Simulation summary

The F_O-Al_Zr complex in monoclinic zirconia (charge +1, spin 1/2, on the O site with 3 Zr at a mean 2.09 Å, about C1 symmetry, nucleus: F with 2 Zr at 2.22 to 2.23 Å and 1 Al at 2.38 Å, part of the defect, 2.64 Å from the atom with the most spin) was studied in DFT-HSE06 (remark: a lower, rearranged state exists; in a test radical the isotropic part was over 25% off the all-electron value), where its Fermi contact hyperfine constant for ¹⁹F equals -2.55 MHz and its axial component b of the fluorine-19 hyperfine interaction (A∥ = a_iso + 2b) equals 9.52 MHz.